First-principles data

Crystal	Space group	System	lab value	Functional	Remark	Result
TlSnF3	R-3	-	-	rVV10	-	volume per atom 20.2 A^3/atom
BaO	F-43m	-	BaO (NaCl type, Fm-3m): formation enthalpy = -553.5 kJ/mol, or -2.868 eV/atom (298 K)	SevenNet-0 (machine-learned potential)	-	formation energy per atom -2.48 eV atom⁻¹
Zr3S2Se4	P-3m1	+2% biaxial strain in the (0001) plane, other dimensions held	-	rVV10	without LO-TO splitting	ω_max(Γ) 290 cm⁻¹
Mg2YSbO6	R-3	-	-	r²SCAN	-	static ε_r 11.0
Co7In	Fm-3m	on the lattice of Rh7In	-	r²SCAN	-	net spin moment 1.60 μB/atom
Sc3C2	P-3m1	at 15 GPa	-	HSE	-	volume per atom 13.3 A^3/atom
ThOF2	Pmmn	-	-	HSE	without LO-TO splitting	ω_max(Γ) 556 cm⁻¹
RbMgP3O6	R3	-	-	r²SCAN	-	static ε_r 6.0